Calculations on solid Ce(C5HMe4)3 (C5HMe4 has SMILES Cc1c(C)c(C)[cH-]c1C) (molecular crystal, space group R-3, 2 formula units per primitive cell) with rev-vdW-DF2 yield a mean Ce-C bond length of 2.838 Å, a shortest intermolecular C-H contact of 2.67 Å, a shortest intermolecular H-H contact of 2.21 Å and a shortest intermolecular C-C contact of 3.59 Å.